A (10-11) film of PtAg2 (about 11 Å thick ({511} on the underlying cubic axes), with Pd for the outermost Ag) was studied in GGA-PBEsol, where its mean nearest-neighbour (NN) spacing equals 2.719 Å, its z_max − z_min of the atomic positions equals 10.55 Å and its substituent–host NN distance in the slab equals 2.672 Å.
Within GGA-PBEsol, Cr substituting for Mn in monoclinic NaMnO4 (P21/c) (site fraction 1/4) is found to have a substitution energy of -0.06 eV.
Si substituting for O in tetragonal CuO (P42/mmc) (site fraction 1/16) was studied in r²SCAN+rVV10, where its substitution energy equals 3.12 eV.
Within r²SCAN+D3(BJ), monoclinic InSbS2Se (P21/m) is found to have a volume per atom of 26.3 Å3/atom.